Computed values

a-InGaZnO4 obtained at a quenching rate of 270 K ps⁻¹, In atom (bonded to 6 O; 3.69 Å from the defect) at an O vacancy holding two H (charge +2; as one H on metal and a hydroxyl; the missing O was bonded to 1 In, 1 Ga and 2 Zn; nearest metals Ga at 1.8 Å, Zn at 2.1 Å, In at 2.3 Å, Zn at 2.5 Å and Zn at 3.3 Å) / r²SCAN (remark: such values missed their lab check, which had only other elements; a learned potential made the glass) / ¹¹⁵In C_Q 169 MHz / electric-field-gradient (EFG) asymmetry η 0.71
α-quartz SiO2 (P3221), interstitial N / G₀W₀@r²SCAN + r²SCAN relaxation energies (remark: a lower state may be missing; a charge may not be stable; an unsure finite-size correction; the carriers may be the host's own; the host's gap may be too narrow; not converged with the cell's size; not checked against measurements) / (+2/+3) level relative to the valence band maximum 0.73 eV